DFT results

1. Ca₂SnSiO₆ in #12: LDA (remark: doubtful: it includes the strain energy of another functional's geometry) CaSnO₃–CaSiO₃ mixing energy (Cmcm endmembers as reference) 46.53 meV/atom
2. Ag₅Al₃, slab model of the (100) surface, film thickness ca. 9 Å, Miller indices {103} referred to the underlying tetragonal lattice: r²SCAN WF 4.31 eV
3. A15 Ta₃Au, Mn replacing Au (Mn_Au), on 1 of 8 sublattice sites: r²SCAN electronic DOS in a window of about ±0.4 eV centered on the Fermi energy 0.975 states/eV per atom
4. (11-20) NbCuSe₂ surface in #186, 3.5 Å slab: PBEsol+DMFT largest long-lived d-shell local moment in the paramagnetic state 0.675 Bohr magnetons, largest instantaneous d-shell magnetic moment 1.787 Bohr magnetons, ratio of the quasiparticle effective mass to the band mass 1.644